{"compound": "intermetallic Fe₂Pt₃Cu₂", "space_group": "C2/m", "method": "HSE06", "calculated band gap [eV]": 0.00}
{"compound": "C₂₈H₃₂HgO₉", "space_group": "C2", "method": "GW (G0W0@r2SCAN)", "calculated band gap [eV]": 4.49}